DFT results

## AuCu2Hf3Zn3(10-10) in P-62m, 12.0-Å-thick slab
BEEF-vdW results
electronic DOS in a window of about ±0.2 eV centered on the Fermi energy: 0.921 states/eV per atom